First-principles data

LuLiS2 (space group R-3m, #166) by DD-RSH-CAM with spin-orbit coupling => calculated band gap Eg 3.5 eV
BaPb3I8 (space group R-3m) by hybrid DFT (HSE06) => calculated band gap Eg 3.0 eV